First-principles data

When C14H12Br2CdN4S2 in P-1 is calculated with r2SCAN+rVV10, the calculated minimum direct band gap is 1.64 eV.
We ran r²SCAN on Nb6FePt in Pm-3 and found that its modulus of the Fe atomic spin moment with SO coupling is 2.66 μB.
When (NH4)2SrFe(CN)6·2H2O in C2/c is calculated with r2SCAN+rVV10, the ΔH_f is -0.41 eV/atom.
We ran r²SCAN on LaAu4 in I4/mmm and found that its intraband plasma frequency is 5.32 eV, its root mean square (RMS) electron velocity on the Fermi surface is 9.08 ×10⁵ m/s, its figure of merit ρ_0λ is 16.0 ×10⁻¹⁶ Ω m², its lowest plasma frequency ω_p is 4.66 eV, its ω_p,max is 5.62 eV and its electrical resistivity times electron mean free path (ρ·λ) for transport along the best axis is 14.5 ×10⁻¹⁶ Ω m².